Simulation summary

Task: estimate the DFT-PBEsol result for TiIr2Al [Fm-3m].
Answer: density of states within about 0.2 eV of the Fermi level 1.234 states/eV per atom and mean Fermi velocity 2.091 10⁵ m/s

Q: What does AM05 give for BaSnAs [P2_1/m, monoclinic] (remark: doubtful)?
A: The density of states within about 0.2 eV of the Fermi level is 0.533 states/eV per atom.

Q: What does MN12-L give for Hf4PtPd [P4/mmm, tetragonal] (+1.5% (001) biaxial strain)?
A: The density of states within about 0.2 eV of the Fermi level is 0.502 states/eV per atom.

Task: estimate the DFT (LDA) result for PdAu5 [C2/m, monoclinic].
Answer: density of states within about 0.2 eV of the Fermi level 0.299 states/eV per atom